tetragonal SnGe<sub>6</sub>Si [I-4, #82] was studied in GFN1-xTB (tight binding), where its volume equals 24.7 Å³/atom. Within TPSS, trigonal Y<sub>2</sub>Pt<sub>3</sub>PdAl<sub>2</sub> intermetallic [P3m1, #156] (remark: doubtful: it includes the strain energy of another functional's geometry) is found to have an energy of formation of -1.09 eV/atom. macedonite (PbTiO<sub>3</sub>) (+4.5% biaxial strain in the (110) plane) was studied in r2SCAN, where its lattice constant a equals 3.921 Å, its density equals 7.207 g/cm³, its mean distance to the nearest neighbour equals 1.999 Å, its shortest distance from Pb to its first shell of neighbours equals 2.488 Å, its longest distance from Pb to its first shell of neighbours equals 2.973 Å and its strain normal to the (110) plane equals -1.898 %. In the lab, unstrained PbTiO3 (P4mm) shows a density of 7.72 g/cm³ (ceramic). In the lab, unstrained PbTiO3 (tetragonal, P4mm) shows a = 3.904, c = 4.151 Å. Within PBEsol, tetragonal Hf<sub>4</sub>N<sub>3</sub> (hafnium nitride) [I4/mmm, #139] (on the lattice of Nb4N3) is found to have a phonon-limited resistivity at 300 K of 26.1 μΩ cm. monoclinic MgCdZnTe<sub>2</sub>Se [C2, #5] was studied in PET-OMat-S+D3(BJ) (machine-learned potential), where its volume equals 29.7 Å³/atom. Within SCAN+rVV10, tetragonal InAl<sub>2</sub>NAs<sub>2</sub> [I-4m2, #119] (+3% biaxial strain in the (001) plane, other dimensions held) is found to have an energy relative to the unstrained cell of 21.50 meV/atom and a mean in-plane stress, positive in tension of 5.987 GPa. Within PBEsol, trigonal InAlPSb [P3m1, #156] is found to have a bulk modulus of 59 GPa. tetragonal Mn<sub>2</sub>B (manganese boride) [I4/mcm, #140] (at 8 GPa) was studied in HSE06, where its calculated band gap equals 0.00 eV. As measured, Mn2B (phase not stated) at ambient pressure has a band gap of 0 eV (a metal, no gap). orthorhombic Sn<sub>3</sub>Ge<sub>3</sub>Si<sub>2</sub> [Pmm2, #25] was studied in WC (remark: doubtful: it includes the strain energy of another functional's geometry), where its energy of formation equals 0.10 eV/atom. monoclinic YSc<sub>3</sub>Al<sub>2</sub>N<sub>6</sub> (yttrium scandium aluminum nitride) [P2/m, #10] was studied in HSE06, where its volume equals 11.0 Å³/atom. tetragonal GaAlN<sub>2</sub> (gallium aluminum nitride) [P4/mmm, #123] (at 3 GPa) was studied in r2SCAN0, where its volume equals 8.6 Å³/atom. Within PBEsol, trigonal NiCu<sub>3</sub>In<sub>2</sub> intermetallic [P-3m1, #164] is found to have an elastic constant C33 of 216.3 GPa, an elastic constant C44 of 26.30 GPa, a Poisson's ratio (Hill average) of 0.391, a longitudinal speed of sound in a polycrystal of 4.315 km/s, a transverse speed of sound in a polycrystal of 1.828 km/s and an elastic Debye temperature of 254.5 K. orthorhombic Cu<sub>2</sub>SnSiO<sub>6</sub> [Pmm2, #25] was studied in HSE06 (remark: not the ground state), where its lowest optical phonon at the zone centre (negative if imaginary) equals 22.48 cm⁻¹. Within PBEsol, monoclinic PdTe<sub>5</sub> (palladium telluride) [P2/m, #10] (+1.8% shear strain between [100] and [010]) is found to have a lowest optical phonon at the zone centre (negative if imaginary) of 63.11 cm⁻¹. Within PBEsol, Rb₄OBrI [I4mm] is found to have an elastic constant C33 of 26.69 GPa, an elastic constant C44 of 3.35 GPa, a Poisson's ratio (Hill average) of 0.297, a longitudinal speed of sound in a polycrystal of 2.476 km/s, a transverse speed of sound in a polycrystal of 1.331 km/s and an elastic Debye temperature of 132.4 K. Within r2SCAN+rVV10, Sn2Ge3S2Se3 [R3m] (-0.75% uniaxial strain along [0001]) is found to have an energy relative to the unstrained cell of 0.095 meV/atom and a uniaxial stress, positive in tension of -0.173 GPa.